First-principles data

AgCu5Al2 in #166 / PBE / formation energy -0.14 eV per atom
InAlSb2 in P-4m2, +1% uniaxial strain along [100], other dimensions held / PBEsol / mean electron effective mass 0.03 electron masses
Ba2CaIrO6 in Fm-3m, +2.4% uniaxial strain along [001] / PBE (remark: not the ground state; doubtful) / density of states within about 0.2 eV of the Fermi level 0.173 states/eV per atom / spin polarisation near the Fermi level 23.02 % / largest spin moment on one atom 1.124 μB / energy relative to the unstrained cell 4.457 meV/atom
ZrTiPtSe6 in #146, using the ZrSnPtSe6 cell parameters / rev-vdW-DF2 / calculated band gap 0.28 eV
tetragonal tungsten trioxide in #130, uniaxial strain ε = -1.5% along [110] / PBEsol (remark: doubtful) / hole mass (harmonic mean over directions) 1.787 m_e
WCo3PtNi3 in #115, uniaxial strain ε = +2% along [110] / CHGNet 0.3.0 (machine-learned potential) / volume 12.0 Å³ per atom
K2SeO in P63mc, +0.8% uniaxial strain along [0001] / LDA / lattice constant a 4.632 Å / lattice constant c 9.845 Å / density 3.143 g/cm³ / mean distance to the nearest neighbour 2.354 Å / shortest distance from K to its first shell of neighbours 2.718 Å / longest distance from K to its first shell of neighbours 3.541 Å
ZrSi3C2Ge2 in #156 / rVV10 / density 4.574 g/cm³ / mean distance to the nearest neighbour 2.137 Å / lattice constant a 3.244 Å / lattice constant c 13.73 Å / mean distance from the Zr site to its first shell of neighbours 2.284 Å